DFT results

Compound  Symmetry  Functional  Result
matlockite-type gadolinium oxide chloride  -  DFT-r2SCAN  mean on site force constant (Gd) 199 N/m; mean on site force constant (O) 181 N/m; mean on site force constant (Cl) 63 N/m
C54 TiSi2  Fddd  DFT-r2SCAN  mean on site force constant (Ti) 241 N/m; mean on site force constant (Si) 140 N/m
dysprosium chromate(V) (DyCrO$_{4}$)  #98  r2SCAN+U  mean on site force constant (Dy) 207 N/m; mean on site force constant (Cr) 734 N/m; mean on site force constant (O) 233 N/m
YAsS$_{4}$  #2  r2SCAN+rVV10  mean on site force constant (Y) 129 N/m; mean on site force constant (As) 325 N/m; mean on site force constant (S) 133 N/m
tricobalt tetraoxide (Co$_{3}$O$_{4}$)  #227  r2SCAN+U  mean on site force constant (Co) 410 N/m; mean on site force constant (O) 287 N/m
CuAl$_{3}$As$_{2}$Se$_{2}$  #115  DFT-r2SCAN  mean on site force constant (Cu) 61 N/m; mean on site force constant (Al) 162 N/m; mean on site force constant (As) 184 N/m; mean on site force constant (Se) 142 N/m
Cs5TlCl6  C2/m  r2SCAN+rVV10  mean on site force constant (Cs) 31 N/m; mean on site force constant (Tl) 20 N/m; mean on site force constant (Cl) 27 N/m
SrRh2Ge2  I4/mmm  DFT-r2SCAN  mean on site force constant (Sr) 77 N/m; mean on site force constant (Rh) 190 N/m; mean on site force constant (Ge) 164 N/m
BaSnS$_{3}$  #62  r2SCAN+rVV10  mean on site force constant (Ba) 78 N/m; mean on site force constant (Sn) 162 N/m; mean on site force constant (S) 103 N/m
BaB$_{2}$C$_{2}$  #140  DFT-r2SCAN  mean on site force constant (Ba) 94 N/m; mean on site force constant (B) 372 N/m; mean on site force constant (C) 380 N/m
delafossite silver aluminum oxide  #166  DFT-r2SCAN  mean on site force constant (Ag) 160 N/m; mean on site force constant (Al) 307 N/m; mean on site force constant (O) 258 N/m
SrVO$_{3}$  #11  r2SCAN+U  mean on site force constant (Sr) 112 N/m; mean on site force constant (V) 476 N/m; mean on site force constant (O) 206 N/m